## CsCaHClF (space group No. 47)
DFT-LDA results
bulk elastic modulus: 38 GPa

## PbF3 (space group Fm-3m), (001) surface, 4.5 Å film
r2SCAN+rVV10+SOC results
surface formation energy: 0.3 J m⁻²

## Ni6ZnGa8 (space group R-3)
DFT (PBEsol) results
density of states within about 0.4 eV of the Fermi energy: 0.332 states/eV per atom
Voigt–Reuss–Hill shear modulus: 69.08 GPa
Young's modulus E in the Hill approximation: 178.5 GPa
elastic modulus C11: 225.8 GPa
elastic modulus C12: 105.1 GPa
elastic modulus C13: 80.16 GPa

## copper(II) aluminate (CuAl2O4) (space group No. 227)
optPBE-vdW results
total spin magnetic moment of the cell: 7.999 μ_B
largest atomic spin magnetic moment: 0.633 μ_B